Calculated properties

Calculations on C on O's site next to Sc on Hf's site in HfO2 (Pca21) (charge 0, spin 1/2, on the O site with 3 Hf at a mean 2.10 Å, about C1 symmetry, nucleus: O with 3 Hf at 2.04 to 2.12 Å, 2.65 Å from the atom with the most spin) with r²SCAN on HSE06 geometries (remark: this charge is never the stable one; the electron may be partly the host's own) yield an oxygen-17 quadrupole coupling constant (QCC) of 1.63 MHz and a net spin within the atom's Voronoi cell of 0.029 electrons.
Calculations on the vacancy-Y pair (V(O)–Y(Zr)) in monoclinic zirconia (charge 0, spin 1/2, on the O site with 3 Zr at a mean 2.09 Å, about C1 symmetry, nucleus: O with 2 Zr at 2.03 to 2.07 Å and 1 Y at 2.24 Å, 3.67 Å from the atom with the most spin) with r²SCAN on HSE06 geometries yield an oxygen-17 quadrupole coupling constant (QCC) of 1.32 MHz and a net spin within the atom's Voronoi cell of 0.028 electrons.